First-principles data

## Y2MgC (P63/mmc)
r²SCAN results
principal EFG component V_zz at the C site: 0.54 ×10²¹ V/m²
EFG asymmetry parameter η at the C site: 0.00

## YBi5 (Cmmm, no. 65)
r2SCAN+rVV10 results
principal EFG component V_zz at the Y site: 1.79 ×10²¹ V/m²
EFG asymmetry parameter η at the Y site: 0.66

## CuAgIn2 (Imm2, no. 44)
r²SCAN results
principal EFG component V_zz at the Cu site: 0.38 ×10²¹ V/m²
EFG asymmetry parameter η at the Cu site: 0.54
magnitude of e²qQ/h at the Cu site: 2.00 MHz
Cu NQR frequency ν_NQR (highest line): 1.05 MHz
principal EFG component V_zz at the Ag site: -5.01 ×10²¹ V/m²
EFG asymmetry parameter η at the Ag site: 0.62

## Rb3K3PbI8 (R-3m, no. 166)
r2SCAN+rVV10 results
principal EFG component V_zz at the Rb site: -1.40 ×10²¹ V/m²
EFG asymmetry parameter η at the Rb site: 0.77
magnitude of e²qQ/h at the Rb site: 4.52 MHz
Rb NQR frequency ν_NQR (highest line): 2.48 MHz
principal EFG component V_zz at the K site: 0.46 ×10²¹ V/m²
EFG asymmetry parameter η at the K site: 0.53

## Na6WO6 (R-3, no. 148)
r²SCAN results
principal EFG component V_zz at the Na site: -1.84 ×10²¹ V/m²
EFG asymmetry parameter η at the Na site: 0.76
magnitude of e²qQ/h at the Na site: 4.64 MHz
Na NQR frequency ν_NQR (highest line): 2.53 MHz
principal EFG component V_zz at the W site: -0.75 ×10²¹ V/m²
EFG asymmetry parameter η at the W site: 0.00

## CsNd(SeO3)2 (C2/c, no. 15)
r²SCAN results
principal EFG component V_zz at the Cs site: -9.45 ×10²¹ V/m²
EFG asymmetry parameter η at the Cs site: 0.34
magnitude of e²qQ/h at the Cs site: 0.784 MHz
Cs NQR frequency ν_NQR (highest line): 0.166 MHz
principal EFG component V_zz at the Se site: -34.8 ×10²¹ V/m²
EFG asymmetry parameter η at the Se site: 0.18

## LaPdAl2 (Cmcm, no. 63)
r²SCAN results
principal EFG component V_zz at the La site: 4.90 ×10²¹ V/m²
EFG asymmetry parameter η at the La site: 0.17
magnitude of e²qQ/h at the La site: 24.4 MHz
La NQR frequency ν_NQR (highest line): 5.22 MHz
principal EFG component V_zz at the Pd site: 1.92 ×10²¹ V/m²
EFG asymmetry parameter η at the Pd site: 0.19

## SrRhGa2 (Pnma, no. 62)
r²SCAN results
principal EFG component V_zz at the Sr site: 5.41 ×10²¹ V/m²
EFG asymmetry parameter η at the Sr site: 0.82
magnitude of e²qQ/h at the Sr site: 39.9 MHz
Sr NQR frequency ν_NQR (highest line): 6.27 MHz
principal EFG component V_zz at the Rh site: -4.12 ×10²¹ V/m²
EFG asymmetry parameter η at the Rh site: 0.60

## GaAl2 (Fddd, no. 70)
r²SCAN results
principal EFG component V_zz at the Ga site: -0.53 ×10²¹ V/m²
EFG asymmetry parameter η at the Ga site: 0.04
magnitude of e²qQ/h at the Ga site: 2.21 MHz
Ga NQR frequency ν_NQR (highest line): 1.10 MHz
principal EFG component V_zz at the Al site: 0.45 ×10²¹ V/m²
EFG asymmetry parameter η at the Al site: 0.91

## Ga2SiSe (I-42d, no. 122)
r²SCAN results
principal EFG component V_zz at the Ga site: -16.2 ×10²¹ V/m²
EFG asymmetry parameter η at the Ga site: 0.45
magnitude of e²qQ/h at the Ga site: 66.8 MHz
Ga NQR frequency ν_NQR (highest line): 34.5 MHz
principal EFG component V_zz at the Si site: -0.24 ×10²¹ V/m²
EFG asymmetry parameter η at the Si site: 0.00

## La2ZrZn (P4mm, no. 99)
r²SCAN results
principal EFG component V_zz at the Zr site: 7.86 ×10²¹ V/m²
EFG asymmetry parameter η at the Zr site: 0.00
magnitude of e²qQ/h at the Zr site: 33.5 MHz
Zr NQR frequency ν_NQR (highest line): 10.0 MHz
principal EFG component V_zz at the Zn site: -0.96 ×10²¹ V/m²
EFG asymmetry parameter η at the Zn site: 0.00

## BaRh2BiSb (P21/m)
r²SCAN results
principal EFG component V_zz at the Ba site: 2.66 ×10²¹ V/m²
EFG asymmetry parameter η at the Ba site: 0.45
magnitude of e²qQ/h at the Ba site: 15.2 MHz
Ba NQR frequency ν_NQR (highest line): 7.83 MHz
principal EFG component V_zz at the Bi site: -41.8 ×10²¹ V/m²
EFG asymmetry parameter η at the Bi site: 0.04

## Sr12Zn2Co6O25 (C2/m, no. 12)
r2SCAN+U results
principal EFG component V_zz at the Zn site: -0.94 ×10²¹ V/m²
EFG asymmetry parameter η at the Zn site: 0.31
magnitude of e²qQ/h at the Zn site: 2.77 MHz
Zn NQR frequency ν_NQR (highest line): 0.816 MHz

## PuHCl5 (C2/c, no. 15)
r2SCAN+rVV10 results
principal EFG component V_zz at the H site: 0.57 ×10²¹ V/m²
EFG asymmetry parameter η at the H site: 0.11
magnitude of e²qQ/h at the H site: 0.039 MHz
H NQR frequency ν_NQR (highest line): 0.030 MHz

## La3CoBi (I4/mcm, no. 140)
r2SCAN+rVV10 results
principal EFG component V_zz at the Co site: -9.87 ×10²¹ V/m²
EFG asymmetry parameter η at the Co site: 0.80
magnitude of e²qQ/h at the Co site: 100 MHz
Co NQR frequency ν_NQR (highest line): 20.0 MHz
principal EFG component V_zz at the Bi site: -2.51 ×10²¹ V/m²
EFG asymmetry parameter η at the Bi site: 0.00

## Sr3LaMn2Ti2O12 (P1, no. 1)
r2SCAN+U results
principal EFG component V_zz at the La site: 5.47 ×10²¹ V/m²
EFG asymmetry parameter η at the La site: 0.78
magnitude of e²qQ/h at the La site: 27.2 MHz
La NQR frequency ν_NQR (highest line): 5.46 MHz

## TlBiCdTe3 (P2_1/m, no. 11)
r2SCAN+rVV10 results
principal EFG component V_zz at the Tl site: 6.81 ×10²¹ V/m²
EFG asymmetry parameter η at the Tl site: 0.09
principal EFG component V_zz at the Bi site: -5.64 ×10²¹ V/m²
EFG asymmetry parameter η at the Bi site: 0.32
magnitude of e²qQ/h at the Bi site: 57.6 MHz
Bi NQR frequency ν_NQR (highest line): 9.51 MHz

## Ti6Fe5Ga (Immm, no. 71)
r²SCAN results
principal EFG component V_zz at the Ga site: 0.72 ×10²¹ V/m²
EFG asymmetry parameter η at the Ga site: 0.73
magnitude of e²qQ/h at the Ga site: 2.98 MHz
Ga NQR frequency ν_NQR (highest line): 1.62 MHz

## LiAgS4O14 (P-1, no. 2)
r²SCAN results
principal EFG component V_zz at the Li site: 0.037 ×10²¹ V/m²
EFG asymmetry parameter η at the Li site: 0.60
magnitude of e²qQ/h at the Li site: 0.036 MHz
Li NQR frequency ν_NQR (highest line): 0.019 MHz
principal EFG component V_zz at the Ag site: -8.57 ×10²¹ V/m²
EFG asymmetry parameter η at the Ag site: 0.47

## Rh3Pd2Pt3 (C2/m)
r²SCAN results
principal EFG component V_zz at the Pd site: -0.90 ×10²¹ V/m²
EFG asymmetry parameter η at the Pd site: 0.17
magnitude of e²qQ/h at the Pd site: 14.4 MHz
Pd NQR frequency ν_NQR (highest line): 4.29 MHz

## Rb2IF5 (P-1)
r²SCAN results
principal EFG component V_zz at the Rb site: 2.37 ×10²¹ V/m²
EFG asymmetry parameter η at the Rb site: 0.13
magnitude of e²qQ/h at the Rb site: 7.66 MHz
Rb NQR frequency ν_NQR (highest line): 3.84 MHz
principal EFG component V_zz at the I site: -224 ×10²¹ V/m²
EFG asymmetry parameter η at the I site: 0.02

## scheelite-type BaWO4
r²SCAN results
principal EFG component V_zz at the Ba site: -5.82 ×10²¹ V/m²
EFG asymmetry parameter η at the Ba site: 0.00
magnitude of e²qQ/h at the Ba site: 33.2 MHz
Ba NQR frequency ν_NQR (highest line): 16.6 MHz
principal EFG component V_zz at the W site: 9.21 ×10²¹ V/m²
EFG asymmetry parameter η at the W site: 0.00

## AgHfTeO6 (C2/c)
r²SCAN results
principal EFG component V_zz at the Ag site: -8.30 ×10²¹ V/m²
EFG asymmetry parameter η at the Ag site: 0.47
principal EFG component V_zz at the Hf site: 31.2 ×10²¹ V/m²
EFG asymmetry parameter η at the Hf site: 0.46
magnitude of e²qQ/h at the Hf site: 2543 MHz
Hf NQR frequency ν_NQR (highest line): 533 MHz

## SrAu3Ga5 (Cmcm, no. 63)
r²SCAN results
principal EFG component V_zz at the Sr site: 1.73 ×10²¹ V/m²
EFG asymmetry parameter η at the Sr site: 0.31
magnitude of e²qQ/h at the Sr site: 12.7 MHz
Sr NQR frequency ν_NQR (highest line): 2.11 MHz

## AgInSnBr6 (P4_2nm, no. 102)
r2SCAN+rVV10 results
principal EFG component V_zz at the Sn site: -1.90 ×10²¹ V/m²
EFG asymmetry parameter η at the Sn site: 0.21

## Ba2MgZn3 (Cmcm, no. 63)
r²SCAN results
principal EFG component V_zz at the Ba site: -3.93 ×10²¹ V/m²
EFG asymmetry parameter η at the Ba site: 0.57
magnitude of e²qQ/h at the Ba site: 22.4 MHz
Ba NQR frequency ν_NQR (highest line): 11.8 MHz
principal EFG component V_zz at the Mg site: 1.67 ×10²¹ V/m²
EFG asymmetry parameter η at the Mg site: 0.14

## RbKAgAs (P2_1/m, no. 11)
r2SCAN+rVV10 results
principal EFG component V_zz at the Rb site: -3.26 ×10²¹ V/m²
EFG asymmetry parameter η at the Rb site: 0.28
magnitude of e²qQ/h at the Rb site: 10.5 MHz
Rb NQR frequency ν_NQR (highest line): 5.33 MHz
principal EFG component V_zz at the K site: -0.97 ×10²¹ V/m²
EFG asymmetry parameter η at the K site: 0.61

## Ti2WFe5B2 (P4/mbm, no. 127)
r²SCAN results
principal EFG component V_zz at the B site: -0.11 ×10²¹ V/m²
EFG asymmetry parameter η at the B site: 0.17
magnitude of e²qQ/h at the B site: 0.104 MHz
B NQR frequency ν_NQR (highest line): 0.052 MHz

## ScHfSnC (P-3m1, no. 164)
r²SCAN results
principal EFG component V_zz at the Sc site: 1.81 ×10²¹ V/m²
EFG asymmetry parameter η at the Sc site: 0.00
magnitude of e²qQ/h at the Sc site: 9.60 MHz
Sc NQR frequency ν_NQR (highest line): 2.06 MHz
principal EFG component V_zz at the Hf site: 6.33 ×10²¹ V/m²
EFG asymmetry parameter η at the Hf site: 0.00

## ScRh3B2 (P6/mmm, no. 191)
r²SCAN results
principal EFG component V_zz at the B site: 0.03 ×10²¹ V/m²

## BaCu2Se2 (I4/mmm)
r²SCAN results
principal EFG component V_zz at the Ba site: -2.51 ×10²¹ V/m²
EFG asymmetry parameter η at the Ba site: 0.00
magnitude of e²qQ/h at the Ba site: 14.4 MHz
Ba NQR frequency ν_NQR (highest line): 7.18 MHz
principal EFG component V_zz at the Cu site: 0.25 ×10²¹ V/m²
EFG asymmetry parameter η at the Cu site: 0.00

## TmZn2 (Imma, no. 74)
r²SCAN results
principal EFG component V_zz at the Zn site: 5.35 ×10²¹ V/m²
EFG asymmetry parameter η at the Zn site: 0.02
magnitude of e²qQ/h at the Zn site: 15.8 MHz
Zn NQR frequency ν_NQR (highest line): 4.73 MHz